Relaxed structures from a DFT study of an O vacancy near the interface of HfO2/SiO2 on Si(001)

They can include metastable forms and reference structures, such as a clean host or a free molecule. Learned potentials proposed many of the starting structures, and made any amorphous part.

A periodic cell (H8Hf66O259Si244, charge +1, net moment 1 μB), relaxed in HSE06:
577
Lattice="10.8885 10.8885 0 -10.8885 10.8885 0 1.0762 -0.3654 37.9438" pbc="T T T"
O 2.864 13.608 0.147
O -2.564 8.103 0.193
O -8.012 13.607 0.152
O -2.55 18.993 0.197
Si 2.023 7.066 0.332
Si -1.423 9.258 0.256
Si -6.831 14.726 0.293
Si 4.039 14.733 0.287
Si -1.412 20.151 0.264
Si 1.618 1.723 0.439
Si -6.776 9.382 0.433
Si 4.124 9.391 0.422
Si 1.612 12.606 0.434
Si 2.018 17.934 0.381
Si -3.697 6.985 0.514
Si -3.666 17.855 0.504
Si -1.694 3.576 0.637
Si -3.365 12.675 0.58
Si 7.53 12.69 0.586
Si -1.695 14.453 0.621
Si 0.259 8.145 1.527
Si 0.256 19.032 1.547
Si -8.046 10.935 1.632
Si 2.845 10.934 1.627
Si 3.035 5.467 1.687
Si 5.647 8.189 1.742
Si -2.394 10.895 1.717
Si 8.496 10.9 1.715
Si -5.199 13.657 1.666
Si 5.683 13.666 1.657
Si 3.038 16.343 1.721
Si -2.576 5.39 1.8
Si -5.25 8.201 1.768
Si -2.56 16.267 1.805
Si 0.119 2.76 1.866
Si 0.116 13.645 1.86
Si -1.09 6.796 2.984
Si -9.352 9.529 3.001
Si 1.537 9.527 2.992
Si 7.044 9.568 3.042
Si -6.604 12.262 2.984
Si 4.285 12.264 2.979
Si -1.087 17.679 2.998
Si 1.577 4.167 3.058
Si -6.54 6.796 3.132
Si 4.347 6.797 3.112
Si -3.844 9.574 3.057
Si 1.571 15.043 3.07
Si -1.093 1.287 3.193
Si -3.957 4.107 3.156
Si -1.094 12.174 3.191
Si -3.951 14.991 3.157
Si -2.531 2.706 4.429
Si 0.223 5.49 4.429
Si -7.97 8.186 4.387
Si -2.469 8.163 4.366
Si 2.92 8.185 4.376
Si -5.248 10.916 4.391
Si 5.642 10.912 4.38
Si -7.949 13.632 4.371
Si -2.529 13.591 4.434
Si 2.939 13.624 4.375
Si 0.224 16.374 4.441
Si -2.474 19.05 4.365
Si -5.237 5.463 4.536
Si -10.622 10.832 4.495
Si 0.267 10.83 4.491
Si -5.24 16.353 4.524
Si -1.146 4.091 5.76
Si 4.261 4.081 5.796
Si -3.82 6.833 5.797
Si 1.575 6.844 5.771
Si -6.595 9.54 5.758
Si -1.142 9.495 5.791
Si 4.293 9.54 5.75
Si -9.273 12.262 5.778
Si -3.897 12.253 5.78
Si 1.615 12.256 5.78
Si 6.99 12.251 5.773
Si -1.148 14.976 5.767
Si 4.259 14.967 5.799
Si -3.826 17.722 5.792
Si 1.575 17.731 5.779
Si -1.145 20.383 5.79
Si 0.221 2.728 7.12
Si 2.917 5.471 7.125
Si -5.218 8.188 7.129
Si 5.667 8.189 7.127
Si -2.516 10.884 7.107
Si 8.37 10.885 7.105
Si -5.244 13.619 7.134
Si 0.221 13.613 7.123
Si 5.645 13.615 7.132
Si 2.917 16.358 7.13
Si -2.486 5.446 7.154
Si 0.215 8.156 7.158
Si -7.929 10.907 7.152
Si 2.96 10.903 7.151
Si -2.491 16.335 7.153
Si 0.212 19.045 7.159
Si -1.166 1.362 8.463
Si -3.882 4.081 8.486
Si 1.567 4.114 8.478
Si -6.586 6.808 8.481
Si -1.137 6.805 8.527
Si 4.3 6.81 8.479
Si -9.312 9.53 8.488
Si -3.854 9.546 8.492
Si 1.578 9.528 8.489
Si 7.032 9.546 8.49
Si -1.165 12.249 8.466
Si -6.568 12.267 8.514
Si 4.32 12.265 8.514
Si -3.883 14.972 8.489
Si 1.566 15.001 8.48
Si -1.141 17.694 8.526
Si 2.958 2.784 9.826
Si -5.234 5.444 9.85
Si -7.931 8.181 9.846
Si 2.958 8.18 9.848
Si 0.175 10.867 9.818
Si 11.062 10.869 9.816
Si -2.535 13.596 9.843
Si 8.354 13.595 9.842
Si 2.959 13.671 9.826
Si 0.217 5.441 9.874
Si 5.652 5.447 9.85
Si -2.515 8.176 9.867
Si 8.37 8.177 9.866
Si -5.188 10.912 9.858
Si 5.7 10.91 9.858
Si 0.214 16.329 9.873
Si 1.567 1.379 11.059
Si 1.567 12.266 11.06
Si -1.198 4.084 11.181
Si -3.896 6.816 11.205
Si 1.59 6.82 11.205
Si 6.991 6.819 11.206
Si -6.528 9.534 11.184
Si 4.36 9.533 11.186
Si -1.199 14.974 11.183
Si 1.589 17.709 11.203
Si 4.319 4.106 11.258
Si -1.177 9.537 11.252
Si 9.71 9.539 11.25
Si -3.857 12.247 11.274
Si 7.032 12.246 11.274
Si 4.321 14.993 11.257
Si 0.177 2.653 12.416
Si -7.916 10.973 12.387
Si 2.972 10.973 12.389
Si 0.178 13.542 12.417
Si -2.546 5.463 12.556
Si 2.969 5.517 12.594
Si -5.203 8.181 12.618
Si 0.224 8.172 12.565
Si 5.685 8.181 12.621
Si -5.209 13.619 12.643
Si 5.68 13.617 12.643
Si -2.547 16.354 12.557
Si 2.969 16.405 12.59
Si 0.223 19.062 12.563
Si -2.554 10.849 12.683
Si 8.334 10.849 12.684
Si 1.532 4.043 13.689
Si -9.217 9.605 13.727
Si 1.671 9.604 13.729
Si 1.533 14.933 13.689
Si -1.156 6.816 13.914
Si -6.607 12.203 13.913
Si -1.099 12.212 13.909
Si 4.282 12.204 13.914
Si 9.79 12.211 13.909
Si -1.156 17.707 13.915
Si -6.634 6.924 14.033
Si 4.254 6.925 14.036
Si -3.874 15.016 14.005
Si 7.016 15.013 14.004
Si -3.882 9.48 14.135
Si 7.007 9.481 14.138
Si 2.621 2.519 15.047
Si 0.045 5.178 15.048
Si 2.621 13.408 15.048
Si 0.047 16.069 15.048
Si 0.565 0.186 15.143
Si 0.564 11.075 15.145
Si -2.162 2.969 15.166
Si -7.607 8.779 15.202
Si 3.282 8.781 15.204
Si -5.788 10.403 15.214
Si 5.101 10.405 15.216
Si -2.161 13.861 15.163
Si -5.031 5.768 15.293
Si 5.857 5.77 15.298
Si -2.648 7.845 15.447
Si 8.242 7.846 15.451
O 1.566 1.395 15.587
O 1.565 12.285 15.585
O -1.047 14.974 15.65
O -1.047 4.083 15.652
O -3.825 6.765 15.755
O 7.065 6.765 15.755
H 0.831 5.802 16.135
H 0.831 16.691 16.137
O 3.041 3.335 16.389
O 3.04 14.221 16.391
O 0.322 10.256 16.548
O -2.723 13.095 16.493
O 8.166 13.09 16.497
O 0.32 21.141 16.545
H -5.508 10.83 16.616
H 5.38 10.831 16.617
O 5.126 5.405 16.709
O 2.501 8.665 16.676
O 5.124 16.285 16.701
O 2.499 19.55 16.673
O -1.977 8.104 16.936
O -1.979 18.992 16.942
Si 1.292 9.372 17.518
Si 1.291 20.258 17.515
Si 2.577 3.396 17.933
Si 2.577 14.282 17.936
O -4.426 14.433 17.901
O 6.459 14.426 17.901
O -0.851 5.932 17.979
Si -3.033 13.616 17.988
Si 7.855 13.613 17.991
O -0.851 16.821 17.984
O 1.059 3.997 18.067
Si 5.305 4.648 18.111
O 1.059 14.884 18.07
Si 5.304 15.533 18.105
Si -1.096 7.521 18.174
O 0.34 8.261 18.206
Si -1.096 18.409 18.18
O 0.34 19.149 18.208
O -1.679 3.496 18.477
O -1.678 14.384 18.478
O 3.815 4.218 18.614
Si -0.397 4.51 18.625
O -8.235 12.804 18.552
O 2.656 12.803 18.558
O 3.815 15.107 18.613
Si -0.397 15.398 18.629
O -8.924 10.271 18.68
O 1.964 10.271 18.686
O -3.42 12.396 18.95
O 7.473 12.397 18.961
O -4.959 5.569 19.283
O 5.928 5.567 19.295
Si -8.837 11.663 19.501
Si 2.054 11.662 19.507
O -1.868 7.758 19.614
O -1.864 18.647 19.622
O 0.547 1.275 19.878
O 0.55 12.165 19.881
O -4.234 10.091 19.964
O 6.657 10.091 19.973
O -0.192 4.744 20.202
Si -3.365 11.448 20.238
Si 7.525 11.449 20.249
O -0.191 15.631 20.206
O 9.114 11.15 20.462
O -1.776 11.153 20.451
Si -4.534 5.194 20.797
Si -4.531 16.081 20.808
O -7.975 11.503 20.854
O 2.916 11.501 20.861
Si -0.51 11.931 21.047
Si -0.506 1.04 21.05
O -3.092 4.551 21.099
O -3.089 15.438 21.107
Si -1.702 7.994 21.209
Si -1.702 18.883 21.219
Hf -4.908 8.808 21.275
Hf 5.985 8.806 21.283
O 5.252 15.06 21.437
O -4.549 6.667 21.498
O 6.344 6.665 21.51
O -5.632 15.057 21.45
O -0.552 8.958 21.616
O -3.834 12.115 21.625
O 7.056 12.113 21.638
O -0.556 19.852 21.629
O 3.236 5.778 21.685
O 3.228 16.669 21.673
Hf -1.193 4.475 21.807
Hf -1.189 15.365 21.814
O -0.868 2.423 21.895
O -6.75 8.249 21.901
O 4.145 8.249 21.909
O -0.87 13.312 21.895
O -3.059 8.557 22.016
O 7.832 8.555 22.03
O -1.583 6.584 22.065
O 1.547 7.728 22.147
O -1.582 17.473 22.073
O 2.82 3.175 22.183
Si 3.868 4.386 22.209
O 2.828 14.059 22.18
Si 3.864 15.279 22.197
O 1.541 18.617 22.151
O 0.161 0.3 22.333
O 0.148 11.184 22.33
Si 3.003 7.208 22.379
Si 2.998 18.096 22.375
O -5.477 10.266 22.564
O 5.422 10.262 22.578
Hf -7.784 11.949 22.762
Hf 3.115 11.949 22.769
O 0.364 4.817 23.147
Hf 0.687 9.258 23.118
Hf 0.684 20.144 23.129
O 0.367 15.704 23.154
Hf -3.339 6.637 23.303
O -8.307 9.983 23.281
O 2.586 9.983 23.282
Hf -3.332 17.526 23.319
Hf -4.332 11.756 23.507
Hf 6.566 11.75 23.523
O -6.025 12.837 23.561
O 4.877 12.836 23.58
O 1.568 1.845 23.738
O 1.566 12.727 23.725
O -4.444 5.017 23.834
O -4.443 15.905 23.848
Hf -0.468 1.567 23.943
O 3.824 4.609 23.868
O -2.06 4.881 23.941
Hf -0.47 12.453 23.94
O 3.82 15.508 23.853
O -2.503 12.89 24.006
O 8.388 12.893 24.007
O -2.057 15.767 23.952
O 3.325 18.115 24.049
O 3.325 7.223 24.053
O -5.027 7.615 24.051
O 5.863 7.61 24.063
Hf -6.458 9.205 24.11
Hf 4.435 9.203 24.118
Hf 1.818 3.854 24.181
Hf 1.825 14.736 24.179
Hf -0.492 6.058 24.705
O 0.548 7.853 24.65
O -0.265 10.632 24.73
O 10.619 10.638 24.737
Hf -0.486 16.937 24.726
O 0.551 18.735 24.66
O -2.193 7.46 24.761
O -2.19 18.337 24.786
O -4.701 10.177 24.883
O 6.198 10.17 24.905
Hf 5.025 5.934 25.01
Hf -3.407 14.511 25.021
Hf 7.481 14.515 25.018
Hf 5.021 16.821 24.995
O -7.206 11.249 25.073
O 3.692 11.241 25.076
O 0.094 3.082 25.269
O 0.097 13.962 25.265
O 1.342 5.509 25.45
O -4.345 12.588 25.518
O 6.563 12.578 25.54
O 1.352 16.39 25.458
Hf -6.382 13.1 25.69
Hf 4.525 13.088 25.714
O 2.686 3.041 25.917
O 2.699 13.905 25.895
O 5.564 14.911 25.949
Hf 2.127 7.339 25.993
O -7.201 8.795 26.017
O 3.692 8.787 26.02
O -5.326 14.913 25.97
Hf 2.136 18.225 26.001
O -4.217 6.286 26.339
O 6.674 6.285 26.355
O 3.723 6.057 26.521
O -2.317 9.802 26.49
O 8.589 9.785 26.529
O 3.728 16.929 26.511
O -1.141 6.01 26.581
O -1.124 16.899 26.608
Hf -2.623 7.615 26.75
Hf -4.093 10.676 26.738
Hf 8.283 7.592 26.784
Hf -0.389 10.423 26.768
Hf 10.509 10.447 26.787
Hf 6.807 10.666 26.759
O 1.437 0.799 26.876
O -2.928 3.77 26.921
O 1.273 9.14 26.855
Hf -7.888 10.493 26.901
Hf 3.009 10.486 26.897
O 1.436 11.667 26.867
O -2.921 14.652 26.92
O 1.261 20.03 26.868
O -0.977 12.342 27.051
O 9.917 12.364 27.057
Hf 0.919 2.738 27.162
Hf 0.924 13.604 27.155
O -6.223 11.826 27.348
O 4.684 11.787 27.362
O 6.486 8.847 27.588
O -4.412 8.855 27.553
Hf -4.394 4.937 27.907
O -0.922 7.995 27.93
Hf -4.394 15.816 27.919
O -0.932 18.837 28.021
O 1.872 6.898 28.059
O 1.918 17.804 28.066
O -0.525 3.935 28.209
O -3.651 12.041 28.184
O 7.233 12.039 28.218
O -0.516 14.805 28.202
O 2.232 14.68 28.318
O 2.21 3.835 28.358
Hf -2.033 13.397 28.367
Hf 8.848 13.403 28.381
Hf 3.36 5.509 28.49
O -2.873 6.209 28.543
O -6.011 14.61 28.536
O 4.909 14.567 28.504
Hf 3.346 16.375 28.491
O -2.875 17.068 28.562
Hf -0.949 5.893 28.692
Hf -0.942 16.757 28.742
O -5.704 6.416 28.84
O 5.199 6.422 28.846
Hf 0.822 8.535 28.944
O -8.125 9.728 28.862
O 2.76 9.696 28.861
O -0.268 10.341 28.874
O 10.613 10.345 28.874
Hf 0.817 19.414 28.971
Hf -5.317 12.771 29.208
Hf 5.574 12.777 29.233
O 0.929 1.9 29.392
Hf -5.195 8.366 29.362
Hf 5.734 8.352 29.398
O 0.922 12.76 29.372
O -3.596 14.355 29.422
O 7.319 14.411 29.436
O -5.533 10.513 29.649
O 5.349 10.44 29.707
O -7.184 12.424 29.922
O 3.705 12.377 29.913
O 0.03 7.049 30.093
O 0.156 17.842 30.11
Hf 2.345 3.009 30.21
Hf 2.356 13.875 30.204
O -1.616 12.751 30.267
O 9.282 12.796 30.266
O 2.864 5.281 30.406
O -3.614 8.239 30.398
O 7.332 8.231 30.405
O 2.881 15.997 30.379
Hf 3.535 10.349 30.534
Hf -7.333 10.383 30.532
Hf -0.012 11.383 30.563
Hf 10.887 11.387 30.582
O -1.258 4.706 30.821
O -1.333 15.519 30.766
O 4.32 8.406 30.924
O -6.518 8.509 30.896
O 0.945 9.346 30.881
O 0.931 20.256 30.878
O -4.983 13.312 31.262
O 5.877 13.346 31.258
Hf -2.926 14.108 31.395
Hf 7.985 14.195 31.399
O 1.925 0.861 31.626
O 1.917 11.695 31.633
O 1.172 3.766 31.744
O 1.077 14.567 31.68
O 3.628 3.441 31.999
Si -0.169 4.635 32.009
Si -3.358 8.429 31.969
Si 7.72 8.444 31.952
O 3.523 14.254 32.048
Si -0.29 15.381 31.982
O -3.835 4.951 32.091
Hf -0.007 7.993 32.083
O -3.794 15.798 32.081
Hf 0.283 18.753 32.139
O -1.09 10.771 32.189
O -1.719 18.758 32.197
O -1.918 7.819 32.265
O 7.457 9.984 32.341
O 9.881 10.968 32.26
O 2.392 18.094 32.258
O -3.569 9.964 32.382
Hf 2.76 5.21 32.466
O 0.575 6.029 32.476
Si 4.829 13.443 32.508
Si -6.01 13.455 32.516
Hf 2.545 16.067 32.479
O -2.992 12.575 32.635
O 7.908 12.66 32.633
O 0.356 16.706 32.614
O -7.7 9.849 32.726
O 3.173 9.772 32.71
O -4.524 7.591 32.797
O 6.515 7.59 32.783
Si -2.503 11.082 32.926
Si 8.429 11.169 32.929
O -6.671 12.023 32.89
O 4.233 11.958 32.863
O 4.782 5.937 32.977
Hf -6.854 7.965 32.975
Hf 4.251 8.013 32.975
Si 2.726 11.311 33.013
Si -8.175 11.369 33.017
O 4.676 16.797 32.959
Si -4.568 5.915 33.123
Si 6.443 5.918 33.112
O -1.089 14.473 33.096
O -0.982 3.79 33.163
O 5.423 14.16 33.845
O 0.244 8.686 33.908
O -5.432 14.171 33.857
O 0.305 19.594 33.932
O 1.899 0.808 34.331
O 1.923 11.621 34.339
O 2.386 5.186 34.387
O 2.418 16.087 34.435
O -3.735 5.839 34.521
O 8.285 10.984 34.545
O -3.655 16.716 34.518
O -2.585 10.932 34.553
O 3.301 7.597 34.652
Si -0.854 3.505 34.804
Si -0.878 14.306 34.756
O 3.415 18.497 34.822
O 0.638 13.734 35.096
O 0.657 2.924 35.16
O -1.683 7.471 35.243
O 8.84 13.415 35.227
O 3.51 2.518 35.341
O -2.078 13.376 35.26
O 3.499 13.373 35.333
O -1.227 15.777 35.313
O -1.611 18.338 35.251
O -1.288 4.937 35.409
Si 2.377 6.449 35.389
Si -0.184 8.126 35.36
Si -5.751 13.646 35.391
Si 5.12 13.659 35.385
Si -0.123 19.028 35.373
Si 1.972 1.96 35.484
Si -2.458 6.073 35.518
O -4.662 12.423 35.505
O 6.24 12.468 35.522
Si 1.968 12.801 35.468
Si -2.365 16.932 35.504
Si 2.442 17.338 35.456
Si -3.047 12.107 35.567
Si 7.856 12.163 35.563
O 0.879 6.96 35.696
O 0.945 17.879 35.745
O -0.097 9.204 36.594
O -5.419 14.65 36.627
O 5.429 14.673 36.62
O -0.081 20.109 36.61
O 2.877 5.949 36.843
O 1.897 1.243 36.929
O 1.883 12.114 36.926
O 2.875 16.781 36.916
O -3.104 6.046 37.001
O -3.008 16.874 36.987
O -2.717 11.665 37.07
O 8.2 11.712 37.06
H -5.052 9.585 37.164
H 5.854 9.614 37.164
H -0.141 14.508 37.232
H -0.138 3.627 37.251
O -6.78 7.884 37.897
O 4.118 7.905 37.852
